First-principles data

Calculations on an In atom (bonded to 5 O at 2.05 to 2.41 Å) in underdense amorphous InGaZnO4 of density 4.75 g/cm³ (melt-quench model no. 6, without defects) with r2SCAN with semicore states (remark: such values missed their lab check, which had only other elements; a learned potential made the glass; the sign means little, as η is near 1) yield a ¹¹⁵In C_Q of -283 MHz.